First-principles data

HfZrO4 (Pc), C on O's site next to Sr on Hf's site, polar orthorhombic phase, Hf and Zr in alternate (001) planes, charge -1, spin 1/2, on the O site with 2 Hf and 1 Zr at a mean 2.11 Å, about C1 symmetry, nucleus: O with 1 C at 1.45 Å, 2 Zr at 2.27 to 2.28 Å and 2 Hf at 2.28 to 2.60 Å, 1.45 Å from the atom with the most spin by hybrid DFT (HSE06) => ¹⁷O HFC principal value A_ii (lowest in magnitude) 3.39 MHz, intermediate-magnitude principal value of the ¹⁷O hyperfine tensor 5.26 MHz, ¹⁷O HFC principal value A_ii (greatest in magnitude) -37.5 MHz, core-polarisation term of the isotropic ¹⁷O HFCC 10.5 MHz
aqueous-phase Si–N bond scission by F⁻/NH₄⁺ in the SiN_x model cluster Si(NH₂)F₂-N(SiH₃)₂, associative reaction path, 1 M etchant as a preformed complex, 3 added explicit waters by LC-ωPBE-D3(BJ)/SMD//B3LYP-D4 (remark: this method missed its lab check) => ΔG_RC relative to isolated reactants (T = 25 °C) 25.2 kJ/mol, ΔG of the first intermediate (adduct) vs. separated reactants at 25 °C -3.6 kJ/mol, Gibbs free energy of the second transition state (H transfer) relative to the separated reactants at 25 °C 4.7 kJ/mol, Gibbs free energy of the second intermediate (adduct) relative to the separated reactants at 25 °C -3.4 kJ/mol, ΔG(TS3) vs. separated reactants (Si–O formation, H transfer, 25 °C) 15.0 kJ/mol, free energy of adduct intermediate IM3 with respect to the isolated reactants at 25 °C -43.8 kJ/mol
S at the Σ11 (113)[1-10] symmetric tilt grain boundary in bcc Mo, interstitial, 1.01 solute atoms per nm² by r2SCAN + Landauer transport (remark: this method missed its lab check on pure metals' clean boundaries; may not be converged) => segregation-induced change in GB specific resistance -0.010 fΩ m², area-normalized resistance 0.848 fΩ m², electron reflection coefficient R (mean) 50.9 %, Landauer conductance per unit area 0.5996 ×10¹⁵ S/m²
a single Ni adatom on Si(111), with one F on each top Si atom by transition-state theory on HSE06//r2SCAN+rVV10 with r2SCAN+rVV10's prefactor (remark: the same calculation in r2SCAN+rVV10 missed its lab check on barriers; it lies within the top layers, so is no ordinary adatom; the saddle lies beneath the surface; an idealized termination) => single-path hopping rate in the most favorable direction at 25 °C 4.6e+08 s⁻¹, single-path hopping rate in the most favorable direction at 100 °C 2.9e+09 s⁻¹, single-path hopping rate in the most favorable direction at 250 °C 2.5e+10 s⁻¹, single-path hopping rate in the most favorable direction at 400 °C 8.1e+10 s⁻¹
vanadium on W's site in free-standing monolayer 2H-WSe2 by dielectric-dependent range-separated hybrid r2SCAN (remark: a charge is only barely stable; such values missed their lab check) => transition level ε(+1/0) measured from the VBM 0.12 eV, transition level ε(+1/0) measured down from the CBM 2.46 eV, vacuum-aligned ε(+1/0) -5.65 eV
atomic H on acac-precovered Ir(211) (2.2 acac/nm²), 1.82 nm² cell, acac: acetylacetonate by rev-vdW-DF2 => net Bader charge of the adsorbate -0.11 e, ΔΦ (after minus before adsorption) 0.00 eV, harmonic ν_max of the adsorbate 1443 1/cm
wurtzite GaN (No. 186), Ca incorporated on the Ga sublattice (CaGa), charge +1, spin 1, about Cs symmetry, nucleus: Ga with 4 N at 1.91 to 1.98 Å, 1.98 Å from the atom with the most spin, mean of 2 alike by DD-PBE0 on HSE06 geometries (remark: the isotropic part lacks core polarization) => Fermi contact term for ⁶⁹Ga -41.8 MHz, axial hyperfine coupling constant b of ⁶⁹Ga (with A∥ = a + 2b) 0.90 MHz
alpha-Al₂O₃ (No. 167), Pt incorporated on the Al sublattice (PtAl), total magnetic moment 1 μB for q = 0 and 2 μB for q = -1 by HISS => configuration-coordinate difference ΔQ between the q = 0 and q = -1 equilibrium geometries 2.27 amu^½ Å, max. atomic displacement, 0/-1 0.15 angstrom
reaction Ru(Me-amd)2(CO)2* → Ru(Me-amd)2(CO)* + CO* on Al-terminated RuAl(100) precovered with 1.9 CH3CH(CH2)CH3 per nm², 1.61 nm² cell, Me-amd: N,N'-dimethylacetamidinate by r2SCAN+rVV10//rev-vdW-DF2 (remark: the same calculation in rev-vdW-DF2 missed its lab check on clean surfaces' barriers; the saddle has no imaginary mode on a rigid slab; DFT didn't follow the whole path) => forward barrier E_a,fwd, referenced to the adsorbed reactant 0.39 eV, apparent activation energy relative to the gas-phase reactant -2.21 eV
Mo3Al (Pm-3n), Au on Al's site, rich limits set by the pure elements or spontaneous vacancies, ignoring other compounds by DFT (r2SCAN) (remark: not checked against measurements) => Au impurity formation energy in the Mo-rich limit, referenced to bulk Au 0.72 eV, Au impurity formation energy in the Al-rich limit, referenced to bulk Au 1.74 eV
surface reaction IrCl₃* → IrCl₂* + Cl* over IrSi(011), Si-terminated, axes b < a < c, with a preadsorbed Ir density of 19.1 per nm², 1.57 nm² surface supercell by RPBE//rev-vdW-DF2 (remark: the surface itself rearranges) => apparent activation energy relative to the gas-phase reactant -4.41 eV
amorphous Ga-Zn oxide (Ga:Zn = 1:1), Ga atom (neighbours O at 1.83, 1.93, 1.95, 1.95 and 2.12 Å; nearest metal Zn at 3.12 Å), defect-free, quenched sample 3 by HSE06 ΔSCF on r2SCAN geometries (remark: not checked against measurements; a learned potential made the glass) => Ga 2p core-level binding energy shift relative to the Ga average in the defect-free film -0.13 eV